Computed values

β1-Cu3Al (space group Fm-3m, cubic), uniaxially strained by +2% along [001], zero transverse strain by LDA → mean density of states in a window of roughly ±0.2 eV centred on EF 0.258 states/eV per atom, ⟨vF⟩ 12.14 10⁵ m/s, E_strained − E_unstrained 2.813 meV/atom, axial stress under uniaxial loading (tensile positive) 3.410 GPa
ScAgSn (space group P-6m2, hexagonal), at the lattice parameters of ScAgGa by AM05 → mean density of states in a window of roughly ±0.2 eV centred on EF 0.529 states/eV per atom, ⟨vF⟩ 4.908 10⁵ m/s
AlNiP (space group P4/nmm, tetragonal) by PBEsol → mean density of states in a window of roughly ±0.2 eV centred on EF 0.142 states/eV per atom, arithmetic mean of the Voigt and Reuss shear moduli 40.46 GPa, E_Hill 110.8 GPa, elastic stiffness constant C11 217.2 GPa, elastic stiffness constant C12 54.98 GPa, elastic stiffness constant C13 124.2 GPa
NbSn2 (space group I4/mmm, tetragonal) by PBEsol → mean density of states in a window of roughly ±0.2 eV centred on EF 0.383 states/eV per atom, ⟨vF⟩ 5.880 10⁵ m/s, direction-averaged Drude plasma frequency 4.364 eV, bare in-plane plasma frequency ωp,ab 4.716 eV, unscreened plasma frequency along c 3.557 eV, ρ0λ averaged over transport directions 17.11 10⁻¹⁶ Ω m²